| compound | symmetry | case | functional | remark | theoretical band gap [eV] |
|---|---|---|---|---|---|
| BaZnGe | No. 194 | (11-20) face, thickness t = 8.8 Å | HSE06 | - | 0.5 |
| Pb2CdI6 | P-31m | - | rev-vdW-DF2 | - | 2.1 |
| Zr2Pd3NiAl2 | No. 156 | (11-20) face, thickness t = 4.2 Å | HSE06 | - | 0.0 |
| SnHgSe2 | R3m | sheet, 3 layers | MS2 | - | 0.0 |
| LiAgGa2S4 | I-4 | - | HSE06 | - | 3.2 |
| Nb3Si2 | P4/mbm | - | LDA | - | 0.0 |
| Mg2ZnN2 | I4/mmm | (110) surface, 13.3 Å film | LDA | - | 0.8 |
| BaIrPtO6 | No. 149 | (11-20) face, thickness t = 10.6 Å | HSE06 | doubtful | 1.3 |